DFT results

Task: estimate the r²SCAN+rVV10 result for the etch step (*Ge)GeF3 + H2O(g) → *GeH + GeF3(OH)(g) (H2O breaking the last Ge-Ge back bond; once the site has reacted with 2 HF) on (110)-oriented germanium in which every top surface atom carries one H atom (1.36 nm² surface cell) (remark: may include the relief of strain in an etched pit; other bonds change too).
Answer: length of the new Ge-H bond in the product 1.54 Å